compound  space group  method  Hf 5d electron count per atom (filled states)  Ti 3d electron count per atom (filled states)  DOS-weighted average of E − EF over occupied Ti 3d states [eV]  C 2p electron count per atom (filled states)  DOS-weighted average of E − EF over occupied C 2p states [eV]  P 3p electron count per atom (filled states)
Ti2Hf4C3P3  C2/c, #15  r2SCAN  2.9  2.8  -2.64  3.4  -3.31  3.8